First-principles data

At the optB88-vdW//rev-vdW-DF2 level, the reaction Mo((CH3)3CN)2Cl2(g) + chd(g) → Mo(s) + C6H6(g) + 2 CH3C(CH2)CH3(g) + H2(g) + N2(g) + 2 HCl(g) (chd: 1,3-cyclohexadiene) (remark: this method missed its lab check, putting depositions too far uphill) shows an electronic reaction energy of 2.88 eV, a reaction free energy with each gas at 1 bar (200 °C) of -1.12 eV, a reaction free energy with each gas at 1 bar (300 °C) of -1.83 eV and a reaction free energy with each gas at 1 bar (400 °C) of -2.54 eV.
At the r2SCAN meta-GGA level, an In atom (bonded to 4 O; to 5 O without the defect; 3.87 Å from the defect) at an O vacancy (charge +2; the missing O was bonded to 1 In and 2 Ga; nearest metals Ga at 2.1 Å, In at 2.3 Å, Ga at 2.4 Å, Ga at 3.0 Å and In at 3.5 Å) in amorphous In-Ga oxide (In:Ga = 1:1) (remark: such values missed their lab check, which had only other elements; a learned potential made the glass) shows a quadrupole coupling C_Q of ¹¹⁵In of 313 MHz and a field-gradient asymmetry η of 0.39.
According to transition-state theory with Eckart tunneling on r2SCAN-D4//ωB97X-D3(BJ), the gas-phase protolysis Rh(MeCp)(chd) + PH3 → Rh(PH2)(chd) + MeCpH (MeCpH: 1-methylcyclopentadiene, chd: 1,3-cyclohexadiene) (remark: the same calculation in ωB97M-V missed its lab check on rates) has a log10 of the rate constant in cm³ molecule⁻¹ s⁻¹ (100 °C, high-pressure limit) of -29.5, a log10 of the rate constant in cm³ molecule⁻¹ s⁻¹ (200 °C, high-pressure limit) of -24.7, a log10 of the rate constant in cm³ molecule⁻¹ s⁻¹ (300 °C, high-pressure limit) of -22.2 and a log10 of the rate constant in cm³ molecule⁻¹ s⁻¹ (400 °C, high-pressure limit) of -20.8.
At the harmonic transition-state theory on r2SCAN+rVV10//rev-vdW-DF2 level, the reaction MoCl4* → MoCl3* + Cl* on Si-terminated Mo3Si(110) precovered with 14.8 H per nm² (1.35 nm² cell) (remark: the same calculation in rev-vdW-DF2 missed its lab check on clean surfaces' barriers; the saddle has no imaginary mode on a rigid slab; the layer rearranges into a higher form than its reference, and a lower one may exist; may be too fast, as any rise to the separated fragments isn't counted) shows a log10 of the reaction probability per collision from the gas (300 °C, if the layer doesn't block it) of 0.0.